Ba2Sr2Tl intermetallic [#139] / r2SCAN / share of sunlight that a flat surface absorbs 38 % / plasmonic quality −ε1/ε2 at 555 nm 0.68 / reflectance at 555 nm 53 % / transmittance of daylight through a film 10 nm thick 55 % / contrast of the reflectance between polarisations at 555 nm 6 points / ratio of the second-greatest to the greatest of the three principal plasma energies 1
CaB5As [P4mm] / r2SCAN / share of sunlight that a flat surface absorbs 51 % / plasmonic quality −ε1/ε2 at 800 nm 2.17 / reflectance at 800 nm 41 % / transmittance of daylight through a film 10 nm thick 69 % / contrast of the reflectance between polarisations at 800 nm 78 points